Calculated properties

## alpha-MoSi2
r2SCAN + Boltzmann transport results
remark: this method missed its lab check
a-axis phonon-limited resistivity at 373 K: 24.7 μΩ·cm
electron-phonon resistivity at 373 K along [001]: 16.4 μΩ·cm
orientationally averaged phonon-limited resistivity at 373 K: 21.2 μΩ·cm

## unimolecular decomposition of OsF⁻ to Os and F⁻ in vacuum
ωB97M-V//ωB97X-D3(BJ) results
remark: not checked against measurements; includes a large, rough spin-orbit shift
dissociation energy D_0: 2.63 eV